First-principles data

Crystal, Symmetry, System, Functional, Remark, Result, measured
Hf-Zr-V-W compound HfZrV2W2, Pmma, -, PET-OMAD-S (machine-learned potential), -, polycrystalline shear modulus in the Voigt-Reuss-Hill approximation 43.76 GPa; Young's modulus E in the Hill approximation 121.2 GPa, -
rock-salt CsF, -, at 1 GPa, DFT-LDA, -, conduction-band effective mass 1.13 mₑ, -
strontium zinc oxide SrZnO2, P3m1, at 0.5 GPa, DFT-LDA, -, conduction-band effective mass 0.23 mₑ, -
manganese iron arsenide MnFeAs, P4/nmm, +1.5% biaxial strain in the (001) plane, DFT (PBEsol), -, strain perpendicular to the (001) plane -1.004 %, -
strontium scandium niobium oxide Sr2ScNbO6, I4/m, -, DFT (PBE), -, cell parameter a 5.712 angstrom; length of lattice vector c 8.215 angstrom; density 5.070 g/cm³; mean distance to the closest neighbouring atom 2.136 angstrom, -
monoclinic ZrO2, P21/c, -, PET-OMAD-S (machine-learned potential), -, polycrystalline shear modulus in the Voigt-Reuss-Hill approximation 83.26 GPa; Young's modulus E in the Hill approximation 212.5 GPa; isotropic Poisson ratio (VRH) 0.276; longitudinal acoustic velocity (polycrystalline average) 6.768 km s⁻¹; S-wave velocity of the polycrystalline material 3.765 km s⁻¹; Debye temperature from elastic wave velocities 551.2 K, "shear modulus = 97 GPa (monoclinic, polycrystal, extrapolated to zero porosity), Young's modulus = 241 GPa (monoclinic), Poisson's ratio = 0.3 (monoclinic, ceramic); ZrO2 (phase not stated): longitudinal speed of sound = 7020 m/s (ceramic, sample density 5.70 g/cm3), transverse speed of sound = 3660 m/s (ceramic, sample density 5.70 g/cm3)"
InSbTe3, Cc, -, DFT-LDA, -, calculated VBM–CBM gap 0.64 eV, -
HgSnBr6, -, sheet, PBE+D3(BJ), -, ionization potential (IP) 6.73 eV, -
WHf3Se2Te6, P3m1, -, PET-MAD-S 1.6 (machine-learned potential), doubtful: it includes the strain energy of another functional's geometry, enthalpy of formation -0.71 eV per atom, -
InGe2N, P6_3/mmc, -, DFT (PBE), doubtful, density of states N(E) averaged over approximately E_F ± 0.2 eV 0.323 states/eV per atom, -
Co-Pt-Pd-Ni compound CoPtPdNi, Pmmm, -, DFT (PBE), -, mean atomic volume 13.4 Å^3/atom, -
PbSnSe2Te, R3m, -, vdW-DF-cx, -, density of states N(E) averaged over approximately E_F ± 0.2 eV 0.402 states/eV per atom, -
tantalum tungsten aluminum nitride TaWAl2N4, P3m1, -, revPBE, doubtful: it includes the strain energy of another functional's geometry, enthalpy of formation -0.54 eV per atom, -
Ru-Co-Cu compound Ru2Co3Cu5, P-6m2, -1% biaxial strain in the (10-10) plane, DFT (PBE), -, magnetization M 0.38 Bohr magnetons per atom, -
HfTiAs2Br2, -, "free-standing 2D crystal, +2% biaxial strain in its plane", HSE06 hybrid DFT, -, calculated minimum vertical band gap 2.305 eV, -
SnGeBi4Te8, -, "sheet, -1% uniaxial strain along a shortest lattice vector", DFT (PBE), -, ionization potential (IP) 4.00 eV, -